First-principles data

MoCl₅ on the Ti-ended clean TiN(111) slab, coverage 1.08 per nm², reacted: split into MoCl (on Ti) and 4 × Cl (on Ti), 4 Mo-Cl bonds opened by rev-vdW-DF2 (remark: the same calculation in r2SCAN+rVV10 missed its lab check; other products may be lower) -> reactive adsorption energy from the gas (negative if exothermic) -12.12 eV
(111)A-oriented InP with a clean 2×2 surface, reaction Ga(CH3)3(g) → Ga(CH3)2* + CH3* (dissociative adsorption; Ga(CH3)2 goes to the P atom and CH3 to the In atom) at two bonded surface atoms (bare In and bare P), surface supercell of 1.80 nm² by r2SCAN+rVV10 -> ΔE_ZPE of the intrinsic activation barrier (adsorbed state → TS) 0.02 eV, zero-point energy correction to the transition-state energy relative to the separated reactants 0.05 eV, zero-point correction to E_ads before reaction 0.03 eV, zero-point energy correction to the reaction energy from the separated reactants to the product 0.05 eV
a-In-Ga-O (cation ratio In:Ga = 1:2), O atom (neighbours Ga at 1.96 Å (which has 5 O), Ga at 1.98 Å (5 O), In at 2.23 Å (5 O), In at 2.29 Å (5 O); 3.21 Å from the defect) at interstitial H (charge -1; as H on metal; nearest metals Ga at 1.8 Å, In at 2.1 Å, In at 2.4 Å, In at 3.3 Å and Ga at 3.5 Å) by HSE06 on r2SCAN geometries (remark: such values missed their lab check; a learned potential made the glass; usually not the lowest form at this charge; includes a lasting rearrangement of the glass) -> ¹⁷O quadrupolar coupling constant C_Q -2.08 MHz, EFG asymmetry parameter η 0.25
rearranged form of bare monoclinic HfO2(001), then modified (added HCl: 0.9 per nm²), recoil ejection of Hf from the surface, kick along the outward normal to the Hf atom, which has 5 Hf-O and 1 Hf-Cl bonds to the surface and lies 1.97 Å below the highest atom, 1.06 nm² cell at 0 K, one trajectory after a recoil of 17.58 eV by r2SCAN molecular dynamics (remark: may be off, as the trajectory didn't conserve energy well) -> emission angle θ with respect to the surface normal as the HfClO₂ comes clear 22 deg, parallel kinetic energy E∥ of HfClO₂ on clearing the surface 0.30 eV, kinetic part of the HfClO₂ rovibrational energy at escape 1.61 eV, substrate kinetic energy as HfClO₂ escapes from the surface 1.11 eV, maximum substrate atom displacement at the moment of HfClO₂ escape 2.35 Å
Ni₂Al₃ (space group P3̄m1), N hopping between interstitial positions, easiest diffusion direction, lying in (001) by RPBE + harmonic transition-state theory on rescaled r2SCAN geometries and vibrations (remark: not checked against measurements; the lowest interstitial has a host atom off its site, which may take a high barrier to reach; in the undisturbed crystal it would dissolve less, bind to vacancies more strongly and perhaps move faster; the barrier within one plane is at rougher settings; one hop wasn't confirmed by a DFT saddle, so a barrier may be higher; reaching this path from the most stable site may cost more) -> log₁₀[D(100 °C)/(m² s⁻¹)] -15.8, log₁₀[D(400 °C)/(m² s⁻¹)] -12.3, log₁₀[D(800 °C)/(m² s⁻¹)] -10.6, Arrhenius activation energy Ea of diffusion at 400 °C 0.59 eV, log₁₀[D₀/(m² s⁻¹)] at 400 °C -7.9
4H-SiC (space group P6₃mc), Sc substitutional on Si complexed with a vacancy on the Si sublattice (ScSi–VSi), Si_k–Si_k site pair, M(q = -1) = 2 μ_B, M(q = -2) = 3 μ_B, with the q = -2 state metastable by HISS + one-dimensional multiphonon theory with HSE06 coupling (remark: the same atoms are lower as another defect; the spin is unsure; a lower electronic state was found; the pair isn't bound at some charges; the carrier changes its orbital on the way; one vibration describes it poorly; such values missed their lab check badly, and real capture can be far faster) -> direct nonradiative multiphonon electron capture cross section at T = 300 K, initial charge state -1 1e-18 cm²
amorphous InGaZnO_x (In/Ga/Zn molar ratio 3/2/1), In atom (neighbours O at 2.10, 2.15, 2.15, 2.17, 2.36 and 2.36 Å; nearest metal Ga at 3.00 Å), quenched structure 8, no defects by r2SCAN ΔSCF (remark: not checked against measurements; a learned potential made the glass) -> core-electron binding energy shift ΔCEBE of In 3d from the In mean in the defect-free film 0.12 eV
wurtzite AlN (space group P6₃mc), Li substitutional on Al complexed with a vacancy on the N sublattice (LiAl–VN), charge 0, spin 1/2, about Cs symmetry, nucleus: Al with 4 N at 1.86 to 1.91 Å, 3.0 Å from the atom with the most spin, mean of 2 alike by PBEsol on HSE06 geometries (remark: rough, as it's sensitive to the k-mesh; the isotropic part lacks core polarization) -> isotropic ²⁷Al HFCC 12.4 MHz, ²⁷Al anisotropic hyperfine constant b (A∥ = a + 2b) 0.81 MHz
C dangling bond back-bonded to three Si atoms near the interface of SiO₂ on the polar (0001) and (000-1) faces of 4H-SiC, 0.8 Å into the 4H-SiC from interface 2, the C face, (000-1), of 4H-SiC against SiO2, total charge 0, reaction: C-H → bare C + H on a nearby anion by HISS (remark: one path at one site in one model; the products have a lower arrangement; the same calculation in HSE06 missed its lab check) -> reverse reaction barrier 0.14 eV, reaction energy (negative = exothermic) 2.62 eV
a-In-Zn-O (cation ratio In:Zn = 2:1), O atom (of a hydroxyl; neighbours In at 2.16 Å (which has 6 O), In at 2.17 Å (5 O), In at 2.33 Å (5 O); H at 0.990 Å; 0.99 Å from the defect) at interstitial H (charge +1; as a hydroxyl; nearest metals In at 2.6 Å, In at 2.6 Å, In at 2.7 Å, Zn at 2.8 Å and Zn at 2.9 Å), broadened by 1 eV, energy scale aligned to the experimental peak of ZnO by r2SCAN with half a core hole (remark: not checked against measurements; a learned potential made the glass) -> O K-edge σ_abs at peak 1 of 2 0.62 Mb, O K-edge XANES peak height (absolute cross section, 2nd of 2 peaks) 1.65 Mb
cubic Y₂O₃ (space group Ia3̄), Co substitutional on Y (CoY), charge -2, spin 1, on the Y site with 6 O at a mean 2.28 Å, about C1 symmetry, nucleus: Y with 6 O at 2.23 to 2.36 Å, 3.27 Å from the atom with the most spin by hybrid DFT (HSE06) (remark: hardly checked against measurements for such a metal; the isotropic part lacks core polarization) -> smallest-magnitude principal component of A(⁸⁹Y) 2.91 MHz, intermediate-magnitude principal value of the ⁸⁹Y hyperfine tensor 3.02 MHz, largest-magnitude principal component of A(⁸⁹Y) 4.20 MHz
amorphous InGaZnO_x (In/Ga/Zn molar ratio 1/4/1), Ga atom (bonded to 5 O; 3.38 Å from the defect) at an O vacancy holding two H (charge +2; as one H on metal and a hydroxyl; the missing O was bonded to 1 In, 1 Ga and 2 Zn; nearest metals Zn at 1.9 Å, Zn at 2.0 Å, Ga at 2.2 Å, In at 2.4 Å and Ga at 3.5 Å) by LAK on r2SCAN geometries (remark: such values missed their lab check; a learned potential made the glass; the structure isn't a minimum in HSE06) -> C_Q(⁷¹Ga) -15.5 MHz
SiCl2OC(CH3)(CHC(CH3)(O)) adsorbed on Sc/Si-terminated ScSi(010) (axes c < a < b) by r2SCAN+rVV10//rev-vdW-DF2 (remark: the same calculation in rev-vdW-DF2 missed its lab check) -> formation energy, gas references CH₄, H₂O, SiH₄, HCl and H₂ -0.11 eV
amorphous In-Ga-Zn oxide (In:Ga:Zn = 2:1:2), O atom (of a hydroxyl; neighbours Zn at 1.99 Å (which has 4 O), Ga at 2.05 Å (6 O), Zn at 2.08 Å (5 O); H at 0.969 Å; 0.97 Å from the defect) at interstitial H (charge +1; as a hydroxyl; nearest metals Zn at 2.3 Å, Ga at 2.5 Å, Zn at 2.5 Å, In at 2.7 Å and Ga at 2.9 Å) by LAK with a full core hole on r2SCAN geometries (remark: such values missed their lab check; a learned potential made the glass) -> chemical shift of the O K absorption edge onset vs. the same atom with the defect absent 0.99 eV, ΔE_centroid (O K-edge XAS, relative to the same atom without the defect) 0.79 eV
alpha-Al2O3 (space group R-3c), Ga on Al's site next to Y on Al's site, charge +1, spin 1/2, about C1 symmetry, nucleus: Al with 6 O at 1.80 to 2.02 Å, 2.0 Å from the atom with the most spin by PBEsol on HSE06 geometries -> e²qQ/h of ²⁷Al 4.56 MHz, Voronoi atomic spin population ρ -0.004 electrons
an Al vacancy near the interface of SiO2 on the polar faces of Al0.25Ga0.75N, 3.9 Å into the Al0.25Ga0.75N from interface 2, the N face, (000-1), of Al0.25Ga0.75N against SiO2, at a site bonded to 4 N by hybrid DFT (HSE06) (remark: one site in one model; the defect moves or rebonds away from this site) -> M_tot (spin) for charge state +4 1 μ_B, smallest N-N interatomic distance across the vacant site (charge state +4) 1.26 Å, largest atomic Hirshfeld spin population, on N, charge state +4 0.73 μ_B
bare amorphous InGaZnO₄, one impact of a neutral 25 eV Ar atom, at normal incidence, lateral offsets 0.86 Å from O (2.0 Å down from the top) and 1.02 Å from Zn (2.0 Å down from the top), surface at 0 K, at F_max on the projectile by r2SCAN molecular dynamics (remark: one trajectory, not a mean; a learned potential made the glass) -> F_net on the projectile 41.3 eV/Å, projectile–nearest Zn distance 1.55 Å, projectile depth d below the host's uppermost atom (d < 0 above it) 0.96 Å, kinetic energy E_kin of the bombarding particle 5.22 eV
amorphous In-Ga-Zn oxide (In:Ga:Zn = 2:1:1), In atom (neighbours O at 2.12, 2.18, 2.21 and 2.31 Å; H at 1.74 Å; nearest metal Ga at 3.02 Å; 1.74 Å from the defect) at an O vacancy with one H 2.1 Å away (charge -1; as H on metal; the missing O was bonded to 2 In and 1 Ga; the metals nearest to the vacant site are Ga at 1.5 Å, In at 1.7 Å, In at 2.3 Å, Ga at 3.8 Å and In at 3.9 Å) by HSE06 ΔSCF on r2SCAN geometries (remark: not checked against measurements; a learned potential made the glass; metals trap two of the electrons, and in HSE06 such forms are almost never as stable as charge +1; without the cell's charged background, about 0.2 eV higher per unit of positive charge) -> core-electron binding energy shift ΔCEBE of In 3d from the In mean in the defect-free film 0.02 eV
BN (space group F-43m), Mg on B's site next to interstitial H, charge +1, spin 1/2, about Cs symmetry, nucleus: Mg with 4 N at 1.83 to 1.86 Å, part of the defect, 1.86 Å from the atom with the most spin by hybrid DFT (HSE06) (remark: probably depends on the cell's size; the isotropic part lacks core polarization) -> magnesium-25 hyperfine interaction along the principal axis of weakest coupling 3.69 MHz, ²⁵Mg principal hyperfine coupling constant of intermediate magnitude 12.5 MHz, largest-magnitude principal value of the ²⁵Mg hyperfine tensor 12.7 MHz
intact O₂ molecule in the interstitial space of amorphous In–Ga–Zn oxide (In/Ga/Zn = 2/1/3), at a site beside a void where it rests at charge 0 as a triplet O₂ molecule, O–Zn bonds of 2.28 Å and 2.19 Å, Fermi level at the conduction band minimum, against O₂ gas by HISS (remark: a learned potential made the glass; not checked against measurements, and a related check on crystals missed; without dispersion; one site in one model) -> E_f (q = -1) -0.07 eV, E_f (q = -2) -1.01 eV
Ni on W's site beside an adatom of H in free-standing monolayer 2H-WSe2 by hybrid DFT (HSE06) (remark: a hybrid suits the metal reservoir poorly; a lower bound, as the guest's own compounds aren't counted; not checked against measurements) -> formation energy when neutral (W-rich, with Ni from fcc Ni and H from H2 gas) 3.46 eV, formation energy when neutral (Se-rich, with Ni from fcc Ni and H from H2 gas) 1.52 eV
gaseous ZnEt(NEtMe), name: ethyl(ethylmethylamido)zinc by G0W0@ωB97X-D3(BJ)//ωB97X-D3(BJ) (remark: not checked against measurements) -> negative of the energy of occupied level 8 relative to vacuum, counted from the highest, degenerate levels grouped 13.3 eV, negative of the energy of occupied level 9 relative to vacuum, counted from the highest, degenerate levels grouped 14.2 eV, negative of the energy of occupied level 10 relative to vacuum, counted from the highest, degenerate levels grouped 14.3 eV, negative of the energy of occupied level 11 relative to vacuum, counted from the highest, degenerate levels grouped 14.8 eV, negative of the energy of occupied level 12 relative to vacuum, counted from the highest, degenerate levels grouped 14.8 eV, negative of the energy of occupied level 13 relative to vacuum, counted from the highest, degenerate levels grouped 15.2 eV
Ni/Si-terminated NiSi(111) precovered with 1.9 (EtCp) per nm², with SiH₃N(CH₃)₂ adsorbed, A = 1.54 nm² by rev-vdW-DF2 (remark: this method missed its lab check on clean surfaces; an adsorbed state may be short-lived; it may split as it lands; the clean surface's cell may differ in width) -> adsorption energy penalty vs. the clean surface (positive = weaker binding) 0.47 eV
Si₂Cl₆ adsorbed on Si-terminated tetragonal MoSi₂(112) precovered with 2.4 (CH₃)₃CN per nm², A = 1.65 nm² by RPBE//rev-vdW-DF2 (remark: the same calculation in rev-vdW-DF2 missed its lab check on clean surfaces) -> energy of adsorption (negative = exothermic) 0.38 eV
clean, distorted cubic TaN(100) surface, C atom (bonded to F and 2 C) of intact adsorbed hexafluorobutadiene, surface concentration Γ = 0.65 nm⁻² by r2SCAN ΔSCF on r2SCAN+rVV10 geometries (remark: not checked against measurements; the thin slab distorts; the surface is metastable, as it has a lower form; the slab is probably too thin, so it may be 0.4 eV off; at best metastable, as a reacted form is lower) -> core-level C 1s binding-energy shift (relative to C bonded to 2 C and F in gaseous C4F6, after adding the adsorbate-free surface's work function) -4.02 eV, initial-state part of the C 1s shift (relative to C bonded to 2 C and F in gaseous C4F6, after adding the adsorbate-free surface's work function) -0.35 eV, final-state (screening) part of the C 1s shift (relative to C bonded to 2 C and F in gaseous C4F6, after adding the adsorbate-free surface's work function) -3.67 eV
ScAl7N8 (space group Cm), interstitial Au, an ordered alloy, with the pure elements as reservoirs by r2SCAN with HSE06 band edges (remark: a lower state may be missing; not checked against measurements) -> formation energy with the Fermi level at midgap 5.79 eV, thermodynamically stable charge state at EF = E_VBM + Eg/2 1 e
grain boundary diffusion of O in bcc W along the Σ3(111)[11̄0] symmetric tilt boundary by DFT-PBEsol (remark: the same calculation in r2SCAN missed its lab check) -> [11̄0] diffusion activation energy, migration plus any defect formation 1.61 eV, [112̄] diffusion activation energy, migration plus any defect formation 1.61 eV, change in diffusion activation energy from bulk to boundary (direction of lowest activation energy) 1.41 eV, Qgb − Qv + E_seg (minimum over directions, E_seg < 0 for segregation) -2.15 eV
amorphous silicon oxycarbide with 9% C and without H, containing one interstitial Rh atom, for q = 0, averaged over cells with only the lowest-energy site of each counted by DFT (r2SCAN) (remark: not checked against measurements; the glass is a bond-switching model) -> formation energy in the Rh-rich limit (bulk Rh reference) 2.67 eV, solution energy referenced to the isolated Rh atom -2.73 eV
bilayer of α-In2Se3-type In2Te3 (fourfold side down) on α-In2Se3-type In2Te3 (fourfold side up) in AcBbA CbBaC stacking, sites labeled bottom to top, uppercase for anions and lowercase for cations by HSE06 on r2SCAN+rVV10 geometries (remark: not checked against measurements) -> calculated electronic band gap 1.05 eV
α-cristobalite SiO₂(101) surface with 4.9 single silanol groups per nm², band of the bend of OH bonded to Si and Zr (one mode per cell) at the reacting site after the step O-SiMe3* + ZrCl4 → O-ZrCl3* + SiMe3Cl (earlier: SiMe3(NMe2) binds at O-H and loses NMe2 as HNMe2), simulation cell of 1.6 nm² by r2SCAN+rVV10 (remark: such values missed their lab check in r2SCAN+rVV10; the product may have lower forms) -> harmonic frequency ω 1117 1/cm
IrCl(CO)₃(a) → Ir(CO)₃(a) + Cl(a) on the Ir(111) surface with a preadsorbed boron density of 21.3 atoms/nm², A = 1.03 nm² by harmonic transition-state theory on optB88-vdW//rev-vdW-DF2 (remark: the same calculation in rev-vdW-DF2 missed its lab check on clean surfaces' barriers; the surface itself rearranges; the layer rearranges into a higher form than its reference, and a lower one may exist; the search may have missed a lower arrangement of the layer; no saddle, as the path falls straight to the products; may be too fast, as any rise to the separated fragments isn't counted) -> reactive sticking coefficient at 300 °C (log10) 0.0
H₂O(a) → OH(a) + H(a) on the Mo(321) surface with a preadsorbed bromine density of 7.2 atoms/nm², A = 1.11 nm² by rev-vdW-DF2 -> O–H distance in the transition state, breaking bond 1.29 Å, magnitude of the TS imaginary frequency with the slab atoms held fixed 1371 1/cm, net Bader charge of the adsorbate at the transition state -0.42 e, ZPE difference between transition state and initial state -0.19 eV